Simulation summary

| Formula | Symmetry | Case | experimental value | Functional | Remark | Ionization energy [eV] |
|---|---|---|---|---|---|---|
| BiSbSeTe2 | R3m, no. 160 | 2D slab, thickness of 2 layers | - | PBE+D3(BJ) | doubtful | 4.98 |
| wurtzite ZnS | P63mc | (10-10) surface, 13.0 Å film | ZnS (phase not stated): ionisation energy 7.5 eV | DFT-LDA | - | 6.08 |
| InP | - | (110) film, about 8 Å thick | - | HSE06 hybrid DFT | - | 5.64 |
| wurtzite CdTe (10-10) | - | 8.1 Å slab | CdTe (F-43m): ionisation energy 5.78 eV | PBE0@PBE | - | 6.17 |